Calculated properties

ordered HfS0.4Se1.6 (P-3m1, trigonal) by LDA (remark: doubtful: it includes the strain energy of another functional's geometry) → enthalpy of formation -1.39 eV atom⁻¹